{"compound": "SiF(CH3)3 + Al(CH3)3 → Si(CH3)4 + Al(CH3)2F (gas-phase ligand exchange)", "method": "ωB97M-V//ωB97X-D3(BJ)", "remark": "not checked against measurements", "enthalpy of the singlet transition state relative to the separated reactants at 298 K [kJ mol⁻¹]": 63.7}
{"compound": "SiH2I2 + SiH(CH3)3 → SiH3I + SiI(CH3)3 (gas-phase ligand exchange)", "method": "r2SCAN-D4//ωB97X-D3(BJ)", "remark": "not checked against measurements; part of the path wasn't followed, so the barrier may be higher", "enthalpy of the singlet transition state relative to the separated reactants at 298 K [kJ mol⁻¹]": 126.1}
{"compound": "protolytic elimination of HBr from SiBr3I + HI to form SiBr2I2 in the gas phase", "method": "r2SCAN-D4//ωB97X-D3(BJ)", "remark": "the same calculation in ωB97M-V missed its lab check on activation energies", "enthalpy of the singlet transition state relative to the separated reactants at 298 K [kJ mol⁻¹]": 153.6}
{"compound": "protolytic elimination of HCl from SnCl4 + HBr to form SnBrCl3 in the gas phase", "method": "ωB97M-V//ωB97X-D3(BJ)", "remark": "this method missed its lab check on activation energies", "enthalpy of the singlet transition state relative to the separated reactants at 298 K [kJ mol⁻¹]": 72.7}
{"compound": "gas-phase abstraction Co(EtCp)2 + H → Co(cyclo[C(CHCH3)CHCHCHCH])(EtCp) + H2", "method": "PBE0-D3(BJ)//ωB97X-D3(BJ)", "remark": "the same calculation in ωB97M-V missed its lab check on activation energies", "enthalpic barrier at 298 K from infinitely separated reactants along the triplet reaction path [kJ mol⁻¹]": -1.0}
{"compound": "the gas-phase ligand exchange SiH2(OCH3)2 + AlH3 → SiH3OCH3 + AlH2(CH3O)", "method": "ωB97M-V//ωB97X-D3(BJ)", "remark": "not checked against measurements; the saddle lies below the separated products", "enthalpy of the singlet transition state relative to the separated reactants at 298 K [kJ mol⁻¹]": -49.9}
{"compound": "protolytic elimination of CH4 from Pt(CH3)(OH)(CO)2 + H2O to form Pt(OH)2(CO)2 in the gas phase", "method": "PBE0-D3(BJ)//ωB97X-D3(BJ)", "remark": "the same calculation in ωB97M-V missed its lab check on activation energies", "enthalpy of the singlet transition state relative to the separated reactants at 298 K [kJ mol⁻¹]": 195.3}
{"compound": "MoF6 + In(CH3)3 → Mo(CH3)F5 + In(CH3)2F (gas-phase ligand exchange)", "method": "PW6B95-D3(BJ)//ωB97X-D3(BJ) (ωB97X-V for some structures)", "remark": "not checked against measurements", "enthalpy of the singlet transition state relative to the separated reactants at 298 K [kJ mol⁻¹]": 18.6}
{"compound": "Ta(CH3O)5 + Si2H6 → TaH(CH3O)4 + CH3OSiH2SiH3 (gas-phase ligand exchange)", "method": "r2SCAN-D4//ωB97X-D3(BJ)", "remark": "not checked against measurements; the saddle lies below the separated products", "enthalpy of the singlet transition state relative to the separated reactants at 298 K [kJ mol⁻¹]": 24.2}
{"compound": "gas-phase ligand exchange TaH3Cp2 + SiH3N(CH3)2 → TaH2(N(CH3)2)Cp2 + SiH4", "method": "PBE0-D3(BJ)//ωB97X-D3(BJ)", "remark": "not checked against measurements", "enthalpy of the singlet transition state relative to the separated reactants at 298 K [kJ mol⁻¹]": 129.4}
{"compound": "the gas-phase oxidative addition Ru(CH3)Cp(CO) + CH3CH2I → Ru(C2H5)(CH3)CpI(CO)", "method": "PW6B95-D3(BJ)//ωB97X-D3(BJ)", "remark": "the same calculation in ωB97M-V missed its lab check on activation energies; backside and radical paths weren't searched", "enthalpy of the singlet transition state relative to the separated reactants at 298 K [kJ mol⁻¹]": 30.5}
{"compound": "protolytic elimination of C2H6 from Ga(C2H5)3 + PH3 to form Ga(C2H5)2(PH2) in the gas phase", "method": "PW6B95-D3(BJ)//ωB97X-D3(BJ)", "remark": "the same calculation in ωB97M-V missed its lab check on activation energies", "enthalpy of the singlet transition state relative to the separated reactants at 298 K [kJ mol⁻¹]": 90.0}